1. bare TiN(100) vs. amorphous SiO₂ (4.1 OH nm⁻²), initial uptake of Mo(C6H6)2 after the inhibitor (dimethylamino)trimethylsilane (100 Pa; a full layer wherever it stays), precursor at 10 Pa: transition-state theory on optB88-vdW//r2SCAN+rVV10 (no better than guessing on published processes) (remark: r2SCAN+rVV10 missed its lab check on sticking probabilities; first steps on ideal surfaces, not a film's selectivity; one patch of a glass that a learned potential made; the limits are for a further step that takes 1 s or no time; the slab has a lower form; this approach missed its lab check on selectivity; uptake on SiO2 is rough) lower bound on log₁₀(r_TiN(100)/r_SiO₂) at 250 °C 22.6, upper limit of log10 of the uptake rate on TiN(100) over that on SiO₂ at 250 °C 24.9